DFT results

Q: What does HSE06 ΔSCF give for an O atom (bonded to 3 Si at 1.80 to 1.90 Å; 2.6 Å from the defect's centre; 0.4 Å into the 4H-SiC from the interface at the C face (000-1) of 4H-SiC) at a Si vacancy (charge +1; spin moment 1 μB; 1.4 Å into the 4H-SiC from the interface at the C face (000-1) of 4H-SiC) in a stack of SiO2 on the polar faces of 4H-SiC (remark: atoms' shifts narrowly missed their lab check; one small model of the interface; the mean of any spin-split line; atoms move off their sites; includes this model's interface dipole)?
A: The core-level O 1s binding-energy shift (relative to the mean line inside the amorphous SiO2 without the defect) is 1.58 eV.

Task: estimate the HSE06 ΔSCF on r2SCAN geometries result for an O atom (neighbours Ga at 1.83 Å (which has 4 O), Ga at 1.87 Å (4 O), Zn at 1.94 Å (3 O); 2.61 Å from the defect) at interstitial H (charge -1; as H on metal; nearest metals Zn at 1.6 Å, Zn at 1.7 Å, Zn at 2.8 Å, Ga at 3.0 Å and Zn at 3.1 Å) in non-crystalline Ga-Zn oxide of metal composition Ga:Zn = 2:1 (remark: not checked against measurements; a learned potential made the glass; usually not the lowest form at this charge; without the cell's charged background, about 0.2 eV higher per unit of positive charge).
Answer: core-level O 1s binding-energy shift (relative to its element's mean in the defect-free film) 0.13 eV

Q: What does HSE06 ΔSCF on r2SCAN geometries give for an O atom (neighbours Zn at 1.91 Å (which has 4 O), In at 2.09 Å (5 O), In at 2.11 Å (5 O); 2.46 Å from the defect) at an O vacancy (charge 0; the missing O was bonded to 2 In and 1 Ga; nearest metals Ga at 1.5 Å, In at 1.7 Å, In at 2.5 Å, Ga at 2.8 Å and Zn at 3.1 Å) in amorphous oxide with a metal composition of In:Ga:Zn = 2:3:1 (remark: not checked against measurements; a learned potential made the glass)?
A: The core-level O 1s binding-energy shift (relative to its element's mean in the defect-free film) is -0.08 eV.

Task: estimate the LAK ΔSCF on r2SCAN geometries result for a hydroxyl's O at an O vacancy holding two H (charge +2) in amorphous oxide with a metal composition of In:Ga:Zn = 2:1:3 (remark: a learned potential made the glass; without the cell's charged background, about 0.2 eV higher per unit of positive charge; some sites include a lasting rearrangement of the glass).
Answer: core-level O 1s binding-energy shift (relative to its element's mean in the defect-free film, mean over 7 sites) 1.67 eV, core-level O 1s binding-energy shift (relative to its element's mean in the defect-free film, lowest of 7 sites) 1.21 eV and core-level O 1s binding-energy shift (relative to its element's mean in the defect-free film, highest of 7 sites) 2.11 eV

Q: What does PBEsol ΔSCF on r2SCAN+rVV10 geometries give for an O atom (bonded to C, and to Al of the surface) of intact adsorbed acetic acid on bare a-Al$_2$O$_3$ (coverage 0.90 × 10¹⁴ cm⁻²) (remark: not checked against measurements; one small patch, and a learned potential made the glass; at best metastable, as a reacted form is lower)?
A: The core-level O 1s binding-energy shift (relative to O bonded to C in gaseous AcOH) is 1.10 eV.

Task: estimate the PBEsol ΔSCF on r2SCAN+rVV10 geometries result for an O atom (bonded to Si and Ti of the surface) of reacted SO2 (split into 2 × O (on Si and Ti) and S (on Si and Ti)) on clean C54-TiSi$_2$(001) (coverage 0.64 × 10¹⁴ cm⁻²) (remark: not checked against measurements; the thin slab distorts; the surface is metastable, as it has a lower form; other products may be lower).
Answer: core-level O 1s binding-energy shift (relative to O bonded to S in gaseous SO2, after adding the adsorbate-free surface's work function) -5.99 eV

Q: What does r2SCAN ΔSCF on r2SCAN+rVV10 geometries give for an O atom (bonded to C, and to Al of the surface) of intact adsorbed acetylacetone (enol) on AlN(0001) with 3/4 ML of F (1 ML = one per top-layer Al atom) (coverage 1.00 × 10¹⁴ cm⁻²) (remark: not checked against measurements; the slab has an unscreened polarization field; a bond of the surface opens)?
A: The core-level O 1s binding-energy shift (relative to O bonded to C in gaseous Hacac) is 1.40 eV, the initial-state part of the O 1s shift (relative to O bonded to C in gaseous Hacac) is 2.51 eV and the final-state (screening) part of the O 1s shift (relative to O bonded to C in gaseous Hacac) is -1.11 eV.

Task: estimate the HSE06 ΔSCF result for an O atom (bonded to 3 Al at 1.80 to 1.84 Å; 3.0 Å from the defect's centre; 1.8 Å into the amorphous Al2O3 from the interface) at an As dangling bond (backed by one Al, one Ga and one In) with O in place of the As (charge 0; 0.7 Å into the In0.5Ga0.5As from the interface) in a stack of Al$_2$O$_3$ on In$_{0.5}$Ga$_{0.5}$As(001) (As-term.) (remark: atoms' shifts narrowly missed their lab check; one small model of the interface; the alloy is an ordered stand-in).
Answer: core-level O 1s binding-energy shift (relative to the same atom without the defect) -0.31 eV